Computed values

Crystal; Space group; Case; Method; Remark; Result
silver; Fm-3m, no. 225; Ca diffusion by exchange with a vacancy, substitutional on the Ag site, paired with V_Ag; RPBE on r2SCAN geometries; the same calculation in r2SCAN missed its lab check on differences between solutes; "activation energy for diffusion including vacancy formation, thermal equilibrium vacancies 0.96 eV; extrinsic diffusion activation energy (fixed vacancy concentration) 0.33 eV"
ScAl; Pm-3m, no. 221; Y diffusion by exchange with a vacancy, from Y_Al plus V_Al, ground-state pair has Y moved to the Sc sublattice, rich-limit chemical potentials from the elements or vanishing vacancy formation energy, competing compounds neglected; PBEsol on r2SCAN geometries; "the same calculation in r2SCAN missed its lab check; the whole cell distorts, so it may depend on the cell's size; an upper bound; diffusion in real samples may be far faster"; "diffusion activation energy at the equilibrium vacancy concentration under Sc-rich conditions 2.99 eV; diffusion activation energy at the equilibrium vacancy concentration under Al-rich conditions 3.93 eV"